Calculated properties

harmonic transition-state theory on rev-vdW-DF2 run on bond scission of adsorbed CH3C(C)CHC(CH2)CH2 that gives CH3C(C)CC(CH2)CH2* and H* on ruthenium (10-15) (remark: this method missed its lab check on barriers) finished: lg(k_fwd/s⁻¹) at 200 °C = 7.6, lg(k_fwd/s⁻¹) at 300 °C = 8.7, lg(k_fwd/s⁻¹) at 400 °C = 9.5, log10 of the reverse rate constant in s⁻¹ at 300 °C, per site at unit coverages = 7.4
harmonic transition-state theory on RPBE//rev-vdW-DF2 run on bond scission of adsorbed SiH2 that gives SiH* and H* on molybdenum (110) finished: lg(k_fwd/s⁻¹) at 200 °C = 11.4, lg(k_fwd/s⁻¹) at 300 °C = 11.7, lg(k_fwd/s⁻¹) at 400 °C = 11.8, log10 of the reverse rate constant in s⁻¹ at 300 °C, per site at unit coverages = 8.8